WMoTe4, two-dimensional structure; r²SCAN+rVV10; electronic DOS in a window of about ±0.2 eV centered on the Fermi energy 0.124 states/eV per atom
PtFe (Pm-3m); r²SCAN+rVV10 (remark: not the ground state); electronic DOS in a window of about ±0.2 eV centered on the Fermi energy 1.075 states/eV per atom; mean carrier speed at the Fermi energy 3.598 10⁵ m/s; spin polarization ratio near the Fermi energy -74.23 %; elastic stiffness coefficient c11 115.1 GPa; elastic stiffness coefficient c12 255.0 GPa; elastic stiffness coefficient c44 -26.31 GPa
YbPd2Pb2 (I4/mmm), at 1.5 gigapascals; DFT (PBEsol); electronic DOS in a window of about ±0.2 eV centered on the Fermi energy 0.436 states/eV per atom
Sn2CTe2 (I4/mmm); DFT (PBE); electronic DOS in a window of about ±0.2 eV centered on the Fermi energy 0.385 states/eV per atom
Pt2CuAl (P4/mmm), uniaxial strain ∥ [110]: +3%; DFT-LDA; electronic DOS in a window of about ±0.2 eV centered on the Fermi energy 0.170 states/eV per atom; mean carrier speed at the Fermi energy 6.380 10⁵ m/s; strain energy 7.904 meV atom⁻¹
rutile PtO2 (P42/mnm); DFT (r2SCAN); electronic DOS in a window of about ±0.2 eV centered on the Fermi energy 0.302 states/eV per atom
Ta2NbSi6 (C222); DFT (r2SCAN); electronic DOS in a window of about ±0.2 eV centered on the Fermi energy 0.322 states/eV per atom
SrZrPt4 (F-43m), (110) biaxial strain, ε = +1.5%; AM05; electronic DOS in a window of about ±0.2 eV centered on the Fermi energy 0.499 states/eV per atom
WC-type NbN (P-6m2); rSCAN; electronic DOS in a window of about ±0.2 eV centered on the Fermi energy 0.085 states/eV per atom
Pt3PdGe4 (Pm), -1% uniaxial strain along [010]; DFT (r2SCAN); electronic DOS in a window of about ±0.2 eV centered on the Fermi energy 0.244 states/eV per atom; strain energy 0.687 meV atom⁻¹; stress along the uniaxial loading direction (positive for tension) -1.336 GPa
LuIn3 (Pm-3m), biaxially strained by -3.6% in the (001) plane, cell otherwise fixed; PBE+D3; electronic DOS in a window of about ±0.2 eV centered on the Fermi energy 0.421 states/eV per atom; strain energy 27.25 meV atom⁻¹; mean in-plane stress (negative in compression) -5.878 GPa
ReSSe (R3m); PBE+D3(BJ); electronic DOS in a window of about ±0.2 eV centered on the Fermi energy 0.697 states/eV per atom; mean carrier speed at the Fermi energy 3.499 10⁵ m/s
MAX-phase V2GaN; DFT (PBEsol); electronic DOS in a window of about ±0.2 eV centered on the Fermi energy 0.777 states/eV per atom
TaNbMoP3 (R3); DFT (PBEsol); electronic DOS in a window of about ±0.2 eV centered on the Fermi energy 0.417 states/eV per atom
Pt2ZnSn (F-43m), at 4 gigapascals; DFT (PBEsol); electronic DOS in a window of about ±0.2 eV centered on the Fermi energy 0.482 states/eV per atom; mean carrier speed at the Fermi energy 7.024 10⁵ m/s
Ag2CuSn (Pmm2), uniaxial strain ∥ [010]: -1%; PW91; electronic DOS in a window of about ±0.2 eV centered on the Fermi energy 0.261 states/eV per atom
ZrSeTe (P-6m2); TPSS; electronic DOS in a window of about ±0.2 eV centered on the Fermi energy 0.423 states/eV per atom
LaYTe6 (Amm2), biaxially strained by +1% in the (001) plane, cell otherwise fixed; PBE+D3(BJ) (remark: doubtful); electronic DOS in a window of about ±0.2 eV centered on the Fermi energy 0.275 states/eV per atom
PbZn2PSb (P4mm), at 3 GPa; DFT (r2SCAN); electronic DOS in a window of about ±0.2 eV centered on the Fermi energy 0.390 states/eV per atom
Zr2VTiSe8, two-dimensional structure; DFT (PBEsol) (remark: doubtful); electronic DOS in a window of about ±0.2 eV centered on the Fermi energy 0.395 states/eV per atom
Ir4GeSi3 (R3), on the lattice of Co4GeSi3; SCAN (remark: doubtful); electronic DOS in a window of about ±0.2 eV centered on the Fermi energy 0.067 states/eV per atom
Pt2SnSi (Pmn21); rev-vdW-DF2; electronic DOS in a window of about ±0.2 eV centered on the Fermi energy 0.306 states/eV per atom
W (Im-3m); DFT-LDA; electronic DOS in a window of about ±0.2 eV centered on the Fermi energy 0.468 states/eV per atom; mean carrier speed at the Fermi energy 8.255 10⁵ m/s
D0a Cu3Al, (001) biaxial strain, ε = -1%; DFT-LDA; electronic DOS in a window of about ±0.2 eV centered on the Fermi energy 0.311 states/eV per atom